Al₄Ru₅CoWTi (space group Pmm2) by r2SCAN => mean atomic volume 13.5 A^3/atom
FeReP (space group Pnma) by PBEsol => mean atomic volume 11.5 A^3/atom
Ga₃In₃NP₄As (space group P1) by r2SCAN => mean atomic volume 21.4 A^3/atom
In₈Mg (space group I4/mmm) by BEEF-vdW => mean atomic volume 27.8 A^3/atom
BiTlNaCs (space group R3m) by PET-MAD-S 1.6 (machine-learned potential) => mean atomic volume 40.8 A^3/atom
AlGa₂AsP₂ (space group C222₁) by r2SCAN => mean atomic volume 21.1 A^3/atom
InCo₂Ta (space group Fm3̄m) by SevenNet-0 (machine-learned potential) => mean atomic volume 14.7 A^3/atom
Sn₂ZnNiPt₂La₃ (space group Amm2) by PBEsol => mean atomic volume 21.8 A^3/atom
Ni₂LiNa₃K₂O₄ (space group C222) by HISS => mean atomic volume 15.4 A^3/atom
CsGdSe2 (space group R-3m) by PET-OMat-S (machine-learned potential) => mean atomic volume 33.9 A^3/atom
LaAgSb2 (space group P4/nmm) by MACE-MPA-0 (machine-learned potential) => mean atomic volume 27.1 A^3/atom
InCu₃Au₄ (space group Fmmm) by PBEsol => mean atomic volume 15.4 A^3/atom
Zn₄Au₂EuSrGe₂ (space group Amm2) by MACE-MPA-0 (machine-learned potential) => mean atomic volume 20.9 A^3/atom
MnNb2Ge (space group Ama2) by HSE06 (remark: doubtful: a missing or small moment may come from starting with too little spin, or none) => mean atomic volume 14.8 A^3/atom
SnIn₂ZnN₄ (space group Pmm2) by r2SCAN => mean atomic volume 14.6 A^3/atom
BiHfMg (space group Fmmm) by PBEsol => mean atomic volume 23.6 A^3/atom